Crystal, Symmetry, Case, Method, Result
HgZn4Se2Te3, #160, "under uniaxial strain of +2.4% in the [11-20] direction, other dimensions fixed", Hartree-Fock, "total energy per atom referenced to zero strain 4.222 meV per atom; σ (uniaxial, tension positive) 1.809 GPa"
NaSr2LiCl6, R3, -, PET-OMAD-S (machine-learned potential), Voigt–Reuss–Hill shear modulus 9.15 GPa; Young's modulus E in the Hill approximation 23.98 GPa; second-order elastic constant C11 36.94 GPa; second-order elastic constant C12 19.57 GPa; second-order elastic constant C13 15.06 GPa; second-order elastic constant C33 23.44 GPa
HfZrTa2Si2, #42, -, vdW-DF3-opt2, mean density of states in a window of roughly ±0.2 eV centred on E_F 0.546 states/eV per atom
MgHf3N4, #221, -, SCAN, E_f -1.91 eV per atom
TaMo3, #225, -, r2SCAN+rVV10, mean density of states in a window of roughly ±0.2 eV centred on E_F 0.466 states/eV per atom; Fermi-surface average of v_F 7.255 10⁵ m/s
NbNi2Cu, #139, -, HSE06 hybrid DFT, mean density of states in a window of roughly ±0.2 eV centred on E_F 0.521 states/eV per atom; Fermi-surface average of v_F 2.128 10⁵ m/s
WMo3SSe7, #156, external pressure of 3 GPa, GFN1-xTB (tight binding), average volume per atom 18.4 Å^3/atom
Ti2CuGe, P4/mmm, -0.5% biaxial strain in the (001) plane, HSE06 hybrid DFT, average volume per atom 14.7 Å^3/atom